Compound, Space group, Case, Theory, Remark, Highest-frequency Γ mode without LO–TO splitting [cm^-1]
Cs2OsCl3Br3, Fmm2, -, MACE-MPA-0 (machine-learned potential), without LO-TO splitting, 284
CsCaH3, Pm-3m, "+2% biaxial strain in the (111) plane, other dimensions held", LDA, without LO-TO splitting, 1046
MgPdF4, Cmmm, -, MACE-MPA-0 (machine-learned potential), without LO-TO splitting, 483
Mg6CdZnO8, Cmmm, -, LDA, without LO-TO splitting, 626